Simulation summary

AgBiP2Se6 in R-3, rhombohedral; r2SCAN+rVV10 with HSE06 band edges; Fermi-level limit for hole doping measured upward from the top of the valence band -0.06 eV
rock-salt KH, strontium at the potassium position (SrK); r2SCAN with HSE06 band edges; number of unpaired electrons in the +1 charge state 0.00; number of unpaired electrons in the 0 charge state 1
lithium oxide Li2O in Fm-3m, cubic, zinc at the lithium position (ZnLi); r2SCAN with HSE06 band edges; donor level (0/+) above E_v 5.57 eV; donor level (0/+) below E_c 1.09 eV; acceptor level (-/0) above E_v 5.92 eV; acceptor level (-/0) below E_c 0.73 eV
molybdite (MoO3), antimony at the molybdenum position (SbMo); r2SCAN+rVV10 with HSE06 band edges; luminescence band width at 300 K for capture of a hole by the defect with charge -1 0.63 eV
orthorhombic AgInS2 (010) surface, terminated by AgInS2 over AgInS2, from the bulk band edges; r2SCAN; valence band maximum below the vacuum level 5.97 eV
α-quartz-type GaAsO4 in P3121, neutral As vacancy, As-rich; r2SCAN; energy of formation 9.13 eV
Al3O3N in R-3m, Al vacancy, site 3a at 0 0 0; r2SCAN with HSE06 band edges (remark: further charges may be stable); triple acceptor level (3-/2-) above E_v 2.36 eV; triple acceptor level (3-/2-) below E_c 3.49 eV
AgCu2PS4 in Pmn2_1, orthorhombic, self-trapped hole (STH); r2SCAN (remark: no self-trapped carrier was found); trapping energy 0.00 eV
zinc-blende SiGe in F-43m, C on Si's site next to P on Si's site, an ordered alloy; HSE06 (remark: C_Si–P_Si(+1) can rearrange into a lower defect; C_Si(0) can rearrange into a lower defect; P_Si(+1) can rearrange into a lower defect); binding energy of the complex (E_F at the VBM, positive = bound) 0.00 eV; binding energy of the complex (E_F at midgap, positive = bound) 0.00 eV; binding energy of the complex (E_F at the CBM, positive = bound) 0.00 eV; binding energy of the complex (neutral defects, positive = bound) 0.00 eV
Ba2InO3F in P4/nmm, no. 129, Sm substitutional on In, in the growth that favours it most; r2SCAN with HSE06 band edges; ΔH_f (E_F = E_VBM + E_g/2) 0.30 eV
zinc gallium oxide ZnGa2O4 in Imma, orthorhombic, lithium at the zinc position (LiZn); r2SCAN with HSE06 band edges (remark: further charges may be stable); acceptor level (-/0) above E_v 0.80 eV; acceptor level (-/0) below E_c 2.57 eV
BaSb2B2O7 in R32, rhombohedral, cobalt at the antimony position (CoSb), under the most favorable growth conditions for the defect; r2SCAN with HSE06 band edges; defect formation energy at the valence band maximum (q = +2) 2.46 eV; defect formation energy at the valence band maximum (q = +1) 2.05 eV; defect formation energy at the valence band maximum (q = 0) 2.21 eV; defect formation energy at the valence band maximum (q = -1) 4.38 eV; defect formation energy at the valence band maximum (q = -2) 8.04 eV